gaseous GeOF, name: fluorooxogermanium | ωB97X-D3(BJ) | Hirshfeld charge on Ge 0.55 e | Hirshfeld charge on O -0.32 e | Hirshfeld charge on F -0.23 e | Hirshfeld spin population on the Ge atom 0.37 | Hirshfeld spin population on the O atom 0.55 | Hirshfeld spin population on the F atom 0.09
gaseous GeH2(AsH3), name: (arsine)dihydridogermanium | ωB97X-D3(BJ) | Hirshfeld charge on Ge -0.05 e | Hirshfeld partial charge of each terminal H ligand at the Ge center -0.11 e | Hirshfeld charge on the arsine ligand 0.27 e
gaseous GeCl3(acac)⁻, doublet, anion of: (acetylacetonato)trichlorogermane | ωB97X-D3(BJ) | Hirshfeld charge on Ge 0.46 e | minimum Hirshfeld charge on a single Cl atom -0.32 e | highest Hirshfeld charge on any Cl atom -0.23 e | stockholder (Hirshfeld) charge of the coordinated acetylacetonate -0.68 e | Hirshfeld spin population on the Ge atom 0.02 | lowest Hirshfeld spin population on a single Cl atom 0.00
gaseous GeOI2⁺, doublet, cation of: diiodooxogermanium | ωB97X-D3(BJ) | Hirshfeld charge on Ge 0.54 e | Hirshfeld charge on O -0.09 e | charge on each iodine atom by Hirshfeld partitioning 0.27 e | Hirshfeld spin population on the Ge atom 0.02 | Hirshfeld spin population on the O atom 0.92 | Hirshfeld spin population on each I atom 0.03
gaseous GeCl3(OiPr)⁻, doublet, anion of: trichloro(isopropoxy)germane | ωB97X-D3(BJ) | Hirshfeld charge on Ge 0.30 e | minimum Hirshfeld charge on a single Cl atom -0.35 e | highest Hirshfeld charge on any Cl atom -0.27 e | Hirshfeld charge of the isopropoxy group -0.33 e | Hirshfeld spin population on the Ge atom 0.43 | lowest Hirshfeld spin population on a single Cl atom 0.09
gaseous GeF4(NCMe)⁺, doublet, in loosely held pieces, cation of: (acetonitrile)tetrafluorogermanium | ωB97X-D3(BJ) | Hirshfeld charge on Ge 0.80 e | minimum Hirshfeld charge on a single F atom -0.15 e | highest Hirshfeld charge on any F atom 0.12 e | Hirshfeld spin population on the Ge atom 0.01 | lowest Hirshfeld spin population on a single F atom 0.00 | highest Hirshfeld spin population among the fluorine atoms 0.99
gaseous GeCl4(NMe3)⁺, doublet, in loosely held pieces, cation of: tetrachloro(trimethylamine)germanium | ωB97X-D3(BJ) | Hirshfeld charge on Ge 0.43 e | minimum Hirshfeld charge on a single Cl atom -0.09 e | highest Hirshfeld charge on any Cl atom -0.04 e | Hirshfeld spin population on the Ge atom 0.00 | Hirshfeld spin population on each Cl atom 0.00
gaseous GeMe2(CF3)⁻, singlet, anion of: dimethyl(trifluoromethyl)germanium | ωB97X-D3(BJ) | Hirshfeld charge on Ge -0.12 e | Hirshfeld charge on each CH3 ligand -0.25 e | sum of Hirshfeld atomic charges over the CF3 group -0.37 e
gaseous GeMe3(StBu), name: (tert-butanethiolato)trimethylgermane | ωB97X-D3(BJ) | Hirshfeld charge on Ge 0.37 e | Hirshfeld charge on each CH3 ligand -0.09 e | Hirshfeld charge on the tert-butanethiolato ligand -0.12 e
gaseous GeCl3(OCH2CF3)⁻, doublet, anion of: trichloro(2,2,2-trifluoroethoxy)germane | ωB97X-D3(BJ) | Hirshfeld charge on Ge 0.30 e | minimum Hirshfeld charge on a single Cl atom -0.34 e | highest Hirshfeld charge on any Cl atom -0.26 e | Hirshfeld charge on the 2,2,2-trifluoroethoxo ligand -0.37 e | Hirshfeld spin population on the Ge atom 0.43 | lowest Hirshfeld spin population on a single Cl atom 0.09
gaseous GeEtCl, name: chloro(ethyl)germanium | ωB97X-D3(BJ) | Hirshfeld charge on Ge 0.32 e | ethyl group Hirshfeld charge q(Et) -0.11 e | Hirshfeld charge on Cl -0.21 e
gaseous GeMe2(SiH3)⁻, singlet, anion of: dimethyl(silyl)germanium | ωB97X-D3(BJ) | Hirshfeld charge on Ge -0.19 e | Hirshfeld charge on each CH3 ligand -0.25 e | Hirshfeld partial charge on the silyl ligand -0.32 e
gaseous GeEt2Cl2, name: dichlorodiethylgermane | ωB97X-D3(BJ) | Hirshfeld charge on Ge 0.42 e | stockholder (Hirshfeld) charge on each ethyl ligand -0.03 e | charge on each chlorine atom by Hirshfeld partitioning -0.18 e
gaseous GeHBr⁻, doublet, anion of: bromogermylene | ωB97X-D3(BJ) | Hirshfeld charge on Ge -0.39 e | Hirshfeld charge on H -0.17 e | Hirshfeld charge on Br -0.44 e | Hirshfeld spin population on the Ge atom 0.89 | Hirshfeld spin population on the H atom 0.03 | Hirshfeld spin population on the Br atom 0.07
gaseous Ge(OH)2⁻, doublet, anion of: dihydroxogermanium | ωB97X-D3(BJ) | Hirshfeld charge on Ge -0.29 e | charge on each hydroxyl ligand (Hirshfeld) -0.35 e | Hirshfeld spin population on the Ge atom 0.87 | Hirshfeld spin population per hydroxo ligand 0.07
gaseous GeCl⁻, triplet, anion of: chlorogermylidyne radical | ωB97X-D3(BJ) | Hirshfeld charge on Ge -0.57 e | Hirshfeld charge on Cl -0.43 e | Hirshfeld spin population on the Ge atom 1.86 | Hirshfeld spin population on the Cl atom 0.14
gaseous GeHCl2⁻, singlet, anion of: dichlorogermyl radical | ωB97X-D3(BJ) | Hirshfeld charge on Ge -0.07 e | Hirshfeld charge on H -0.15 e | charge on each chlorine atom by Hirshfeld partitioning -0.39 e
gaseous GeCl2(py), name: dichloro(pyridine)germanium | ωB97X-D3(BJ) | Hirshfeld charge on Ge 0.21 e | charge on each chlorine atom by Hirshfeld partitioning -0.27 e | Hirshfeld charge on the pyridine ligand 0.32 e
gaseous GeCl2(NH2), name: amidodichlorogermanium | ωB97X-D3(BJ) | Hirshfeld charge on Ge 0.37 e | charge on each chlorine atom by Hirshfeld partitioning -0.16 e | total Hirshfeld charge of the coordinated NH2 group -0.04 e | Hirshfeld spin population on the Ge atom 0.56 | Hirshfeld spin population on each Cl atom 0.13 | Hirshfeld spin density on the amido ligand 0.18
gaseous Ge(OH)(Me-amd), name: (N,N'-dimethylacetamidinato)(hydroxo)germanium | ωB97X-D3(BJ) | Hirshfeld charge on Ge 0.26 e | Hirshfeld partial charge of the OH fragment -0.23 e | Hirshfeld charge on the N,N'-dimethylacetamidinato ligand -0.03 e
gaseous Ge(SH)⁻, triplet, anion of: (sulfanyl)germanium | ωB97X-D3(BJ) | Hirshfeld charge on Ge -0.60 e | Hirshfeld charge on the SH ligand -0.40 e | Hirshfeld spin population on the Ge atom 1.82 | Hirshfeld spin population on the sulfanyl ligand 0.18
gaseous GeH(NMe2)⁺, doublet, cation of: (dimethylamido)hydridogermanium | ωB97X-D3(BJ) | Hirshfeld charge on Ge 0.69 e | net Hirshfeld charge on the single-atom hydrogen ligand of the central germanium 0.05 e | Hirshfeld charge on the NMe2 ligand 0.25 e | Hirshfeld spin population on the Ge atom 0.76 | Hirshfeld atomic spin population of the lone hydrogen atom on the central germanium 0.16 | Hirshfeld spin pop. on NMe2 0.09
gaseous Ge(O)Me⁻, singlet, anion of: methyloxogermanium | ωB97X-D3(BJ) | Hirshfeld charge on Ge -0.07 e | Hirshfeld charge on O -0.62 e | methyl ligand Hirshfeld charge q(Me) -0.32 e
gaseous GeMe⁺, singlet, cation of: methylgermanium | ωB97X-D3(BJ) | Hirshfeld charge on Ge 0.90 e | methyl ligand Hirshfeld charge q(Me) 0.10 e